First-principles data

[r2SCAN+rVV10] clean Si(001)-(2×1) surface, band of the Si-H stretch of SiH bonded to three Si (one mode per cell) at the reacting site after the step SiH3Cl(g) → SiH2Cl* + H* (at neighbouring atoms of two dimers in one row (bare Si and bare Ge)), slab model with a cell area of 2.4 nm² (remark: the product may have lower forms): mean internuclear distance r of the bonds taking part in the stretch = 1.493 Å, k∥ (Cartesian, interatomic, along the bond) = 16.0 eV/Å²
[r2SCAN+rVV10] (101)-oriented alpha-cristobalite SiO2 with 4.9 Q3 Si-OH surface sites per nm², band of the Si-O stretch of OH bonded to Si (mixed with the motion of the slab's own bonds; the lower in wavenumber of 2 such; one mode per cell) at the reacting site after the step O-Hf(C5H5)(NMe2)2* → O-HfH(C5H5)(NMe2)* + MeN=CH2 (earlier: HfCp(NMe2)3 binds at O-H and loses NMe2 as HNMe2), slab model with a cell area of 1.6 nm² (remark: the product may have lower forms): mean internuclear distance r of the bonds taking part in the stretch = 1.628 Å, k∥ (Cartesian, interatomic, along the bond) = 26.2 eV/Å², fraction of the band's vibrational character from the assigned motion = 74 %